[r2SCAN + T-matrix and Boltzmann transport] 4H-SiC, hydrogen interstitial (H(i)), 4H, q = +1, n_def = 1×10²⁰ cm⁻³, without phonon-carrier scattering, isotropic average (remark: this method missed its lab check on dopants that give free carriers; the defect's scattering is probably a little low; rough, as an atom is too loosely held to be harmonic): phonon thermal conductivity at 300 K including only the defect's force-constant perturbation and not its mass = 231 W/(m K)